DFT results

full-Heusler InTiNi2 was studied in the RPA on formation and cohesion (on r2SCAN's orbitals), where its E_coh (RPA) equals 4.26 eV atom⁻¹.
S (space group P3221) was studied in the RPA on formation and cohesion (on r2SCAN's orbitals), where its E_coh (RPA) equals 2.70 eV atom⁻¹ and its RPA formation energy equals 0.04 eV atom⁻¹. Experimentally, S (Fddd) has a cohesive energy of 2.86 eV per atom (0 K). Experimentally, S (monoclinic, P21/c) has a formation enthalpy of 0.297 kJ/mol (298 K, relative to orthorhombic sulfur).
Al2IrCr2B2 (space group Cmmm) was studied in the RPA on formation and cohesion (on r2SCAN's orbitals), where its E_coh (RPA) equals 5.21 eV atom⁻¹ and its RPA formation energy equals -0.62 eV atom⁻¹.
BeHgS2 (space group I-42d) was studied in the RPA on formation and cohesion (on r2SCAN's orbitals), where its E_coh (RPA) equals 3.00 eV atom⁻¹ and its RPA formation energy equals -0.739 eV atom⁻¹.
Sn3Sr (space group I4/mmm) was studied in the RPA on formation and cohesion (on r2SCAN's orbitals), where its E_coh (RPA) equals 3.30 eV atom⁻¹.
protoenstatite (MgSiO3) was studied in the RPA on formation and cohesion (on r2SCAN's orbitals), where its E_coh (RPA) equals 5.77 eV atom⁻¹ and its RPA formation energy equals -3.13 eV atom⁻¹. In the lab, it shows a formation enthalpy of -3087.9 kJ/mol for Mg2Si2O6, or -3.2004 eV/atom (protoenstatite, 298 K).
Within the RPA on formation and cohesion (on r2SCAN's orbitals), Sr2OTe (space group P4/nmm) is found to have an E_coh (RPA) of 4.45 eV atom⁻¹ and a RPA formation energy of -2.52 eV atom⁻¹.
FeB-type ZrSi was studied in the RPA on formation and cohesion (on r2SCAN's orbitals), where its E_coh (RPA) equals 6.13 eV atom⁻¹.
Ca2P2S6 (space group P2_1/c) was studied in the RPA on formation and cohesion (on r2SCAN's orbitals), where its E_coh (RPA) equals 3.86 eV atom⁻¹ and its RPA formation energy equals -1.24 eV atom⁻¹.
Ba2MgC3O9 (space group P31c) was studied in the RPA on formation and cohesion (on r2SCAN's orbitals), where its E_coh (RPA) equals 5.58 eV atom⁻¹ and its RPA formation energy equals -2.36 eV atom⁻¹.
GaZr2N (space group P6_3/mmc) was studied in the RPA on formation and cohesion (on r2SCAN's orbitals), where its E_coh (RPA) equals 6.07 eV atom⁻¹.
FeB-type TiSi (space group Pnma) was studied in the RPA on formation and cohesion (on r2SCAN's orbitals), where its E_coh (RPA) equals 5.22 eV atom⁻¹.
Within the RPA on formation and cohesion (on r2SCAN's orbitals), WC-type RuB is found to have an E_coh (RPA) of 6.38 eV atom⁻¹ and a RPA formation energy of -0.30 eV atom⁻¹.
Within the RPA on formation and cohesion (on r2SCAN's orbitals), Ga2Co (space group I4/mcm) is found to have an E_coh (RPA) of 3.37 eV atom⁻¹.
ScCoTe (space group F-43m) was studied in the RPA on formation and cohesion (on r2SCAN's orbitals), where its E_coh (RPA) equals 4.28 eV atom⁻¹.
Within the RPA on formation and cohesion (on r2SCAN's orbitals), Cu2Ta (space group P6/mmm) is found to have an E_coh (RPA) of 4.82 eV atom⁻¹ and a RPA formation energy of 0.04 eV atom⁻¹.
Rh6HfSi3P (space group P-6m2) was studied in the RPA on formation and cohesion (on r2SCAN's orbitals), where its E_coh (RPA) equals 6.01 eV atom⁻¹ and its RPA formation energy equals -0.83 eV atom⁻¹.
Rh2Te3 (space group R-3c) was studied in the RPA on formation and cohesion (on r2SCAN's orbitals), where its E_coh (RPA) equals 3.99 eV atom⁻¹ and its RPA formation energy equals -0.40 eV atom⁻¹.
Within the RPA on formation and cohesion (on r2SCAN's orbitals), Cu3Au-type Rh3Hf is found to have an E_coh (RPA) of 6.58 eV atom⁻¹ and a RPA formation energy of -0.75 eV atom⁻¹.
Within the RPA on formation and cohesion (on r2SCAN's orbitals), AuBe5-type Ni5Zr is found to have an E_coh (RPA) of 4.82 eV atom⁻¹.
SiAs4Se8 (space group F-43m) was studied in the RPA on formation and cohesion (on r2SCAN's orbitals), where its E_coh (RPA) equals 2.83 eV atom⁻¹ and its RPA formation energy equals -0.16 eV atom⁻¹.
Within the RPA on formation and cohesion (on r2SCAN's orbitals), MgAg2SiSe3S (space group Cm) is found to have an E_coh (RPA) of 3.29 eV atom⁻¹ and a RPA formation energy of -0.65 eV atom⁻¹.
Within the RPA on formation and cohesion (on r2SCAN's orbitals), Hf3ZnO (space group Cmcm) is found to have an E_coh (RPA) of 5.66 eV atom⁻¹ and a RPA formation energy of -1.14 eV atom⁻¹.
Within the RPA on formation and cohesion (on r2SCAN's orbitals), Ba3AlO5 (space group I4/mcm) is found to have an E_coh (RPA) of 5.20 eV atom⁻¹ and a RPA formation energy of -2.88 eV atom⁻¹.
Ga4Au3Sr (space group P4/mmm) was studied in the RPA on formation and cohesion (on r2SCAN's orbitals), where its E_coh (RPA) equals 3.21 eV atom⁻¹ and its RPA formation energy equals -0.428 eV atom⁻¹.
Within the RPA on formation and cohesion (on r2SCAN's orbitals), AlSb is found to have an E_coh (RPA) of 3.30 eV atom⁻¹ and a RPA formation energy of -0.33 eV atom⁻¹. In experiments on AlSb (F-43m), the cohesive energy is 3.6 eV per atom and the formation enthalpy is -12.44 kcal/mol (sphalerite, 298 K, extrapolated from 800 K with constant ΔCp, solid-electrolyte emf).
Within the RPA on formation and cohesion (on r2SCAN's orbitals), TiCa2O4 (space group I4/mmm) is found to have an E_coh (RPA) of 5.80 eV atom⁻¹.
trigonal Se was studied in the RPA on formation and cohesion (on r2SCAN's orbitals), where its E_coh (RPA) equals 2.37 eV atom⁻¹ and its RPA formation energy equals 0.00 eV atom⁻¹. Measurements on Se (P3121) find a cohesive energy of 56.7 kcal/mol, or 2.46 eV per atom. Measurements on Se (amorphous, vitreous) find a formation enthalpy of 5 kJ/mol (298 K).
SnNaF5 (space group C2/c) was studied in the RPA on formation and cohesion (on r2SCAN's orbitals), where its E_coh (RPA) equals 3.90 eV atom⁻¹.
Ca5Se4S (space group Immm) was studied in the RPA on formation and cohesion (on r2SCAN's orbitals), where its E_coh (RPA) equals 4.32 eV atom⁻¹ and its RPA formation energy equals -2.32 eV atom⁻¹.
BeGeP2 (space group I-42d) was studied in the RPA on formation and cohesion (on r2SCAN's orbitals), where its E_coh (RPA) equals 3.82 eV atom⁻¹ and its RPA formation energy equals -0.39 eV atom⁻¹.
Ti3O2 (space group R-3c) was studied in the RPA on formation and cohesion (on r2SCAN's orbitals), where its E_coh (RPA) equals 5.92 eV atom⁻¹.